First-principles data

FePt2O6 (space group P-31m, #162), at 600 K; r2SCAN (remark: metallic, and in good metals electrons carry most of the heat; the lattice part leaves out scattering by electrons, so may be too high); lattice thermal conductivity: 4.6 W/(m K); isotopically pure lattice thermal conductivity: 4.6 W/(m K); lattice thermal conductivity in 100 nm grains: 3.9 W/(m K); lattice thermal diffusivity: 1.3 mm²/s; isochoric heat capacity: 3.58 MJ/(m³ K); heat capacity weighted anharmonic linewidth percent of frequency: 2.6
LiNb13O33 (space group C2/m, #12); r2SCAN; calculated least direct gap: 2.67 eV
Na2Au (space group I4/mcm, #140), p-type carriers; r2SCAN with spin–orbit coupling (remark: The undoped crystal's own electrons and holes change the coefficient by 10 μV/K or more up to 10²¹ per cm³ at 300 K, up to 10²¹ at 600 K and up to 10²¹ at 900 K, and the second set's often at heavier doping and lower temperature too. Those values, of which some even have their sign reversed, hang on the overlap, and on giving electrons and holes the same relaxation time. r2SCAN can close a real gap); Seebeck coefficient at 600 K (doping 1e+18 per cm³): -4 μV/K; Seebeck coefficient at 600 K (doping 1e+19 per cm³): -4 μV/K; Seebeck coefficient at 600 K (doping 1e+20 per cm³): -4 μV/K; Seebeck coefficient at 600 K (doping 1e+21 per cm³): -4 μV/K
K6CoSe4 (space group P63mc, #186); r2SCAN+rVV10; calculated non-polar reference's band gap: 1.06 eV